Task: estimate the r2SCAN with hybrid band edges result for the interface between a-TiO1.71N0.19 and GaN (remark: a learned potential made the glass; this method missed its lab check).
Answer: VBM of GaN relative to TiO1.71N0.19 0.427 eV

Task: estimate the r2SCAN with hybrid band edges result for the interface between a-AlO0.6N0.6 and ML MoS2 (remark: a learned potential made the glass; this method failed its lab check).
Answer: VBM of MoS2 relative to AlO0.6N0.6 1.121 eV

Task: estimate the r2SCAN+rVV10 with HSE06 band edges result for trigonal SrMg2Bi2(0001) contacted by tetragonal CoPt(101) (remark: this method failed a lab check: a barrier's change between two metals on one substrate).
Answer: hole injection barrier 0.13 eV

Q: What does r2SCAN+rVV10 with HSE06 band edges give for rock-salt SrPo(100) contacted by tetragonal Ti5Si4(001) (remark: this method failed a lab check: a barrier's change between two metals on one substrate)?
A: The hole injection barrier is 0.56 eV.